formula  space group  method  remark  formation energy referenced to the Cm phases of SrSnS2 and SrSnSe2 [meV/atom]
SSe3Sn2Sr2  #8  MN15  doubtful: it includes the strain energy of another functional's geometry  -6.087